DFT results

perovskite BaTiO3 with 4 Na for Ba and 4 Nb for Ti in 8 formula units, one quasi-random cell, stress-free, space group Cc, pseudocubic axes a ≤ b ≤ c
functional: PBEsol on r2SCAN+rVV10 geometries
remark: not checked against measurements
average BEC of Ba along a: 2.70 e
average Born effective charge of Ba along the b axis: 2.68 e
mean Born effective charge Z*<sub>cc</sub> of Ba: 2.68 e
average BEC of Na along a: 1.16 e
average Born effective charge of Na along the b axis: 1.20 e
mean Born effective charge Z*<sub>cc</sub> of Na: 1.20 e